First-principles data

According to r²SCAN+rVV10, the etch step (*Ge)(*GeH)(*Si)Si(OH) + HCl(g) → (*Ge)(*GeH)SiCl(OH) + *SiH (HCl breaking the Si-Si back bond) on OH/H-terminated Si0.5Ge0.5(100) (OH on Si and H on Ge in each dimer, alternating sides of the row) (initial coordination shell of Si: O at 1.66 Å, Si at 2.36 Å, two Ge at 2.40 and 2.47 Å, rupture of the 2.36 Å bond, supercell area 1.22 nm²) (remark: not checked against measurements; one random arrangement of the alloy) has a pre-reaction adsorption energy (negative = favorable) of -0.49 eV and a ΔE (separated reactants → product) of -0.65 eV.